{"compound": "ZrRuRhGa", "space_group": "F4̄3m, no. 216", "method": "PET-OMat-S (machine-learned potential)", "remark": "without LO-TO splitting", "highest Γ-point phonon frequency [cm⁻¹]": 207}
{"compound": "BaGa2O4", "space_group": "P6322", "method": "GGA-PBEsol", "remark": "without LO-TO splitting", "highest Γ-point phonon frequency [cm⁻¹]": 857}
{"compound": "Rb₂ZnI₃Cl", "space_group": "Immm, no. 71", "method": "SevenNet-l3i5 (machine-learned potential)", "remark": "without LO-TO splitting", "highest Γ-point phonon frequency [cm⁻¹]": 112}
{"compound": "LaLuCo₂Si₂", "space_group": "Imma, no. 74", "system": "+2.4% strain applied along the [100] axis", "method": "GGA-PBEsol", "remark": "without LO-TO splitting", "highest Γ-point phonon frequency [cm⁻¹]": 371}
{"compound": "D03 triiron silicide", "system": "-1.2% strain applied along the [110] axis", "method": "HSE", "remark": "without LO-TO splitting", "highest Γ-point phonon frequency [cm⁻¹]": 333}
{"compound": "Rh₄NiAu", "space_group": "P4/mmm, no. 123", "method": "HSE", "remark": "without LO-TO splitting", "highest Γ-point phonon frequency [cm⁻¹]": 263}
{"compound": "Pd₃In", "space_group": "Pm3̄m, no. 221", "system": "-1.5% (111) biaxial strain", "method": "r²SCAN", "remark": "without LO-TO splitting", "highest Γ-point phonon frequency [cm⁻¹]": 209}
{"compound": "stannite Cu₂HgSnSe₄", "space_group": "I4̄2m, no. 121", "system": "+1.5% strain applied along the [110] axis", "method": "LDA", "remark": "without LO-TO splitting", "highest Γ-point phonon frequency [cm⁻¹]": 227}
{"compound": "KSrMgIn", "space_group": "F4̄3m, no. 216", "method": "PET-OMat-S (machine-learned potential)", "remark": "without LO-TO splitting", "highest Γ-point phonon frequency [cm⁻¹]": 142}
{"compound": "LiSrZrAu", "space_group": "F4̄3m, no. 216", "method": "GGA-PBEsol", "remark": "without LO-TO splitting", "highest Γ-point phonon frequency [cm⁻¹]": 289}
{"compound": "B11 TiAg", "space_group": "P4/nmm", "system": "+2.4% shear strain between [100] and [001]", "method": "HSE", "remark": "without LO-TO splitting", "highest Γ-point phonon frequency [cm⁻¹]": 318}
{"compound": "GaAlS₃", "space_group": "Cc, no. 9", "system": "+1% strain applied along the [001] axis", "method": "GGA-PBEsol", "remark": "without LO-TO splitting", "highest Γ-point phonon frequency [cm⁻¹]": 491}
{"compound": "HfTi₂GeC₄", "space_group": "P3m1, no. 156", "method": "GGA-PBEsol", "remark": "without LO-TO splitting", "highest Γ-point phonon frequency [cm⁻¹]": 702}
{"compound": "V5Pd", "space_group": "Cmmm", "system": "at 4.5 GPa", "method": "r²SCAN", "remark": "without LO-TO splitting", "highest Γ-point phonon frequency [cm⁻¹]": 302}
{"compound": "TaCo₂P₂", "space_group": "P3̄m1, no. 164", "method": "PET-OMat-S (machine-learned potential)", "remark": "without LO-TO splitting", "highest Γ-point phonon frequency [cm⁻¹]": 432}
{"compound": "HfNbMo", "space_group": "Imma, no. 74", "method": "GGA-PBEsol", "remark": "without LO-TO splitting", "highest Γ-point phonon frequency [cm⁻¹]": 329}
{"compound": "PtCo₄Pd", "space_group": "P2/m, no. 10", "system": "lattice parameters set to MnCo₄Pd values", "method": "GGA-PBEsol", "remark": "without LO-TO splitting", "highest Γ-point phonon frequency [cm⁻¹]": 327}
{"compound": "HfIn₃N₄", "space_group": "Pm3̄m, no. 221", "system": "+0.8% (110) biaxial strain", "method": "r²SCAN", "remark": "without LO-TO splitting", "highest Γ-point phonon frequency [cm⁻¹]": 480}
{"compound": "LiAuH2", "space_group": "R-3m", "system": "-3% uniaxial strain along [11-20], other dimensions held", "method": "LDA", "remark": "without LO-TO splitting", "highest Γ-point phonon frequency [cm⁻¹]": 2009}
{"compound": "Rh₂PtCuAl₄", "space_group": "C222, no. 21", "method": "GGA-PBEsol", "remark": "without LO-TO splitting", "highest Γ-point phonon frequency [cm⁻¹]": 465}
{"compound": "AgCuIn₂Te₄", "space_group": "I4̄2m, no. 121", "system": "-2% (001) biaxial strain", "method": "N12", "remark": "without LO-TO splitting", "highest Γ-point phonon frequency [cm⁻¹]": 178}
{"compound": "SrLi₄P₂", "space_group": "R3̄m, no. 166", "method": "PET-MAD-S 1.6 (machine-learned potential)", "remark": "without LO-TO splitting", "highest Γ-point phonon frequency [cm⁻¹]": 441}
{"compound": "Zr2Sn2PtS10", "space_group": "P-3m1", "method": "PET-OMat-S+D3(BJ) (machine-learned potential)", "remark": "without LO-TO splitting", "highest Γ-point phonon frequency [cm⁻¹]": 364}
{"compound": "L10 VRh", "method": "PET-OMat-S (machine-learned potential)", "remark": "without LO-TO splitting", "highest Γ-point phonon frequency [cm⁻¹]": 231}
{"compound": "ordered Mg₀.₂Cd₀.₂Zn₀.₆Te", "space_group": "Imm2, no. 44", "method": "PET-MAD-S 1.6 (machine-learned potential)", "remark": "without LO-TO splitting", "highest Γ-point phonon frequency [cm⁻¹]": 295}
{"compound": "V2GaC", "space_group": "P63/mmc", "method": "r²SCAN", "remark": "without LO-TO splitting", "highest Γ-point phonon frequency [cm⁻¹]": 700}
{"compound": "Y₄Au₃Li", "space_group": "P4/mmm, no. 123", "system": "-2.4% (001) biaxial strain", "method": "PET-OMat-S (machine-learned potential)", "remark": "without LO-TO splitting", "highest Γ-point phonon frequency [cm⁻¹]": 315}
{"compound": "Ta₂NbC₃", "space_group": "Immm, no. 71", "method": "MACE-MPA-0 (machine-learned potential)", "remark": "without LO-TO splitting", "highest Γ-point phonon frequency [cm⁻¹]": 627}
{"compound": "Cd3Hg2Se3Te2", "space_group": "Cm", "method": "GGA-PBEsol", "remark": "without LO-TO splitting", "highest Γ-point phonon frequency [cm⁻¹]": 185}
{"compound": "AgTaCl6", "space_group": "R-3", "system": "at 0.5 GPa", "method": "r²SCAN", "remark": "without LO-TO splitting", "highest Γ-point phonon frequency [cm⁻¹]": 380}
{"compound": "HfMoN₂", "space_group": "P6̄, no. 174", "method": "GGA-PBEsol", "remark": "without LO-TO splitting", "highest Γ-point phonon frequency [cm⁻¹]": 698}
{"compound": "Zn₄Hg₃S₆Se", "space_group": "R3m, no. 160", "system": "at 1 GPa", "method": "GGA-PBEsol", "remark": "without LO-TO splitting", "highest Γ-point phonon frequency [cm⁻¹]": 340}